DFT results

Ga3AlSb4 (P-43m), (110) face by HSE06, as a correction to r2SCAN+rVV10 => ionisation energy by HSE06 4.88 eV, electron affinity by HSE06 at the most stable face 3.73 eV
Sc15OsMo8O48 (Fmm2) by r2SCANh => calculated band gap 0.82 eV
BaGe2O5 (Cmce) by HSE06 => complexity factor of the electrons in HSE06 1, electron mass in HSE06, in the lightest direction 0.28 mₑ, electron mass in HSE06, in the heaviest direction 0.48 mₑ, least vertical distance from the electrons' band to the next, near its edge, in HSE06 0.58 eV, assured complexity factor of the electrons in HSE06 1, assured density-of-states mass of the electrons in HSE06 0.33 mₑ
Pd6S (P2_1/c) by r²SCAN => density 10.47 g/cm³, energy above competing phases 24 meV/atom, cohesive energy 4.07 eV/atom, states at Fermi level 0.49 per eV per atom